[r2SCAN+rVV10] wurtzite AlN alloyed with Y at 33.3% of the cation sites, (0001) thin film, in-plane biaxial strain -1%, one Al32Y16N48 quasirandom supercell, homogeneous ferroelectric switching along the path through the planar h-BN-like configuration: V‡ per cation site = 23.92 Å^3, c/a (TS) = 1.520, calculated band-gap energy (at the transition state) = 2.3 eV
[r2SCAN+rVV10] polar Pca2₁ phase of Hf0.5Zr0.5O2 with 6.25 cat.% Tb and compensating vacancies on 1.56% of O sites, unstressed, one Hf15Zr15Tb2O63 SQS, uniform polarization inversion, polar → tetragonal → reversed polar (remark: 4f levels left out): V‡ per cation site = 33.90 Å^3, calculated band-gap energy (at the transition state) = 4.2 eV
[r2SCAN+rVV10] layered hexagonal (held flat) AlN with Zn on 8.33% of the cation sites and Zr on 8.33% of the cation sites, clamped to the wurtzite phase's (0001) plane at 0% biaxial strain, one quasi-random Al40Zn4Zr4N48 cell: average volume per cation = 19.71 Å^3, c/a ratio = 1.436, σin-plane, mean (+ tensile, − compressive) = -27.8 GPa
[r2SCAN+rVV10] Mg- and Nb-codoped o-HfO2 (Pca2₁), Mg at 3.12% and Nb at 6.25% of the cation sublattice, zero external stress, one special quasi-random Hf29Nb2MgO64 cell, domain-wall-free switching with interchange of the spacer and polar layers (remark: another path to the same state is lower): V‡ per cation site = 34.93 Å^3, calculated band-gap energy (at the transition state) = 3.9 eV
[r2SCAN+rVV10] sodium and gallium co-doped zinc blende ZnO, 8.33 at.% Na and 8.33 at.% Ga on the cation sublattice, cell and ions relaxed to zero stress, single Zn40Na4Ga4O48 SQS cell: average volume per cation = 23.78 Å^3
[r2SCAN+rVV10] polar orthorhombic (Pca21) ZrO2 with In on 6.25% of the cation sites and compensating vacancies on 1.56% of the O sites, (111) film at -2% biaxial strain, one quasi-random Zr30In2O63 cell, uniform polarization reversal through the tetragonal structure: V‡ per cation site = 33.63 Å^3, calculated band-gap energy (at the transition state) = 3.7 eV
[r2SCAN+rVV10] Be:Hf0.5Zr0.5O2 in the antipolar Pbca phase, 3.12 cation% Be, with compensating V_O on 1.56% of O sites, on a (001) polar-phase template at +2% epitaxial strain, in its own energetically favored orientation, one Zr16Hf15BeO63 quasirandom configuration: average volume per cation = 33.92 Å^3, σin-plane, mean (+ tensile, − compressive) = 6.1 GPa
[r2SCAN+rVV10] boron- and gadolinium-codoped wurtzite AlN, with 8.33% and 8.33% of cation sites occupied, respectively, zero external stress, single Al40B4Gd4N48 SQS cell, lowest-lying free (unconstrained) switching path found, 48-f.u. cell (remark: 4f levels left out): V‡ per cation site = 21.48 Å^3, c/a (TS) = 1.604, calculated band-gap energy (at the transition state) = 3.1 eV
[r2SCAN+rVV10] wurtzite AlN with Si on 8.33% of the cation sites and C on 8.33% of the anion sites, stress-free, one quasi-random Al44Si4C4N44 cell, lowest unconstrained path found for polarization reversal in 48 formula units: V‡ per cation site = 21.18 Å^3, c/a (TS) = 1.624, calculated band-gap energy (at the transition state) = 3.9 eV
[r2SCAN+rVV10] rock salt GaN with Be on 16.7% of the cation sites and Zr on 16.7% of the cation sites, stress-free, one quasi-random Ga32Be8Zr8N48 cell: average volume per cation = 20.14 Å^3
[r2SCAN+rVV10] indium- and gadolinium-codoped wurtzite AlN, with 4.17% and 4.17% of cation sites occupied, respectively, zero external stress, single Al44In2Gd2N48 SQS cell, lowest-lying free (unconstrained) switching path found, 48-f.u. cell (remark: 4f levels left out): V‡ per cation site = 22.07 Å^3, c/a (TS) = 1.602, calculated band-gap energy (at the transition state) = 3.6 eV
[r2SCAN+rVV10] sodium- and aluminum-codoped wurtzite ZnO, with 4.17% and 4.17% of cation sites occupied, respectively, 0 GPa, one Zn44Na2Al2O48 quasirandom supercell, spatially uniform +P to −P switching through P6_3/mmc: V‡ per cation site = 22.37 Å^3, c/a (TS) = 1.295, calculated band-gap energy (at the transition state) = 1.4 eV
[r2SCAN+rVV10] Sr- and Ta-codoped o-Hf0.5Zr0.5O2 (Pca2₁), Sr at 6.25% and Ta at 12.5% of the cation sublattice, cell and ions relaxed to zero stress, single Hf13Zr13Ta4Sr2O64 SQS cell: average volume per cation = 33.93 Å^3, mean polar displacement of the anions from their fluorite sites = 0.257 angstrom
[r2SCAN+rVV10] Ca:ZrO2 in the antipolar Pbca phase, 6.25 cation% Ca, with compensating V_O on 3.12% of O sites, on a (001) polar-phase template at 0% epitaxial strain, in its own energetically favored orientation, one Zr30Ca2O62 quasirandom configuration: average volume per cation = 34.04 Å^3, σin-plane, mean (+ tensile, − compressive) = -0.1 GPa
[r2SCAN+rVV10] h-BN-like ZnS with 33.3% Ca substitution on the cation sublattice, layers constrained to be planar, cell and ions relaxed to zero stress, single Zn32Ca16S48 SQS cell: average volume per cation = 43.77 Å^3, c/a ratio = 1.349
[r2SCAN+rVV10] h-BN-like GaN with 16.7% In substitution on the cation sublattice, layers constrained to be planar, film constrained in plane to the (0001) net of the wurtzite phase, equibiaxial strain -1%, alloy modeled by one Ga40In8N48 SQS: average volume per cation = 23.66 Å^3, c/a ratio = 1.662, σin-plane, mean (+ tensile, − compressive) = -20.8 GPa
[r2SCAN+rVV10] wurtzite ZnO alloyed with Cd at 8.33% of the cation sites, (0001)-oriented film at -2% biaxial strain, single Zn44Cd4O48 special quasirandom structure, lowest unconstrained polarization-switching path found for 48 formula units: V‡ per cation site = 24.14 Å^3, c/a (TS) = 1.715, calculated band-gap energy (at the transition state) = 1.0 eV
[r2SCAN+rVV10] zinc- and titanium-codoped wurtzite GaN, with 8.33% and 8.33% of cation sites occupied, respectively, (0001) thin film, in-plane biaxial strain +2%, one Ga40Zn4Ti4N48 quasirandom supercell, homogeneous ferroelectric switching along the path through the planar h-BN-like configuration: V‡ per cation site = 22.08 Å^3, c/a (TS) = 1.472, calculated band-gap energy (at the transition state) = 1.9 eV
[r2SCAN+rVV10] Sr- and Nb-codoped o-HfO2 (Pca2₁), Sr at 3.12% and Nb at 6.25% of the cation sublattice, cell and ions relaxed to zero stress, single Hf29Nb2SrO64 SQS cell: average volume per cation = 33.30 Å^3, mean polar displacement of the anions from their fluorite sites = 0.289 angstrom
[r2SCAN+rVV10] antipolar orthorhombic (Pbca) Hf0.5Zr0.5O2 with Er on 6.25% of the cation sites and compensating vacancies on 1.56% of the O sites, clamped to the polar phase's (001) plane at +2% biaxial strain, in its own lowest orientation, one quasi-random Hf15Zr15Er2O63 cell: average volume per cation = 34.25 Å^3, σin-plane, mean (+ tensile, − compressive) = 6.8 GPa
[r2SCAN+rVV10] aluminum-doped o-HfO2 (Pbcn), dopant content 12.5% of cation sites, compensating oxygen-vacancy content 3.12% of oxygen sites, on a (001) polar-phase template at -2% epitaxial strain, in its own energetically favored orientation, one Hf28Al4O62 quasirandom configuration: average volume per cation = 35.21 Å^3, σin-plane, mean (+ tensile, − compressive) = -0.8 GPa
[r2SCAN+rVV10] polar Pca2₁ phase of ZrO2 with 6.25 cat.% Er and compensating vacancies on 1.56% of O sites, on a (111) polar-phase template at -2% epitaxial strain, in its own energetically favored orientation, one Zr30Er2O63 quasirandom configuration: average volume per cation = 33.51 Å^3, σin-plane, mean (+ tensile, − compressive) = -7.5 GPa
[r2SCAN+rVV10] ZB Zn0.67Mg0.33O containing 4.17% strontium (cation basis), cell and ions relaxed to zero stress, single Zn30Mg16Sr2O48 SQS cell: average volume per cation = 23.98 Å^3
[r2SCAN+rVV10] Na/In co-substituted ZnO in the layered hexagonal phase, kept flat, with cation-site fractions of 4.17% and 4.17%, respectively, cell and ions relaxed to zero stress, single Zn44Na2In2O48 SQS cell: average volume per cation = 22.84 Å^3, c/a ratio = 1.294
[r2SCAN+rVV10] centrosymmetric orthorhombic (Pbcn) HfO2 with Si dopants on 6.25% and Ti dopants on 6.25% of the metal sites, cell and ions relaxed to zero stress, single Hf28Si2Ti2O64 SQS cell: average volume per cation = 34.80 Å^3
[r2SCAN+rVV10] Sr- and Mo-codoped o-ZrO2 (Pca2₁), Sr at 6.25% and Mo at 6.25% of the cation sublattice, zero external stress, single Zr28Sr2Mo2O64 SQS cell, lowest-lying free (unconstrained) switching path found, 32-f.u. cell: V‡ per cation site = 34.72 Å^3, calculated band-gap energy (at the transition state) = 2.4 eV
[r2SCAN+rVV10] polar orthorhombic (Pca21) HfO2 with Ca on 6.25% of the cation sites and compensating vacancies on 3.12% of the O sites, (001) film at +2% biaxial strain, one quasi-random Hf30Ca2O62 cell, uniform polarization reversal through the tetragonal structure: V‡ per cation site = 34.38 Å^3, calculated band-gap energy (at the transition state) = 4.4 eV
[r2SCAN+rVV10] rock salt ZnO with Sc on 8.33% of the cation sites and compensating vacancies on 4.17% of the cation sites, stress-free, one quasi-random Zn42Sc4O48 cell: average volume per cation = 19.43 Å^3
[r2SCAN+rVV10] polar Pca2₁ phase of HfO2 with 12.5 cat.% La and compensating vacancies on 3.12% of O sites, (001)-oriented film at 0% biaxial strain, single Hf28La4O62 special quasirandom structure, lowest unconstrained polarization-switching path found for 32 formula units: V‡ per cation site = 34.69 Å^3, calculated band-gap energy (at the transition state) = 3.7 eV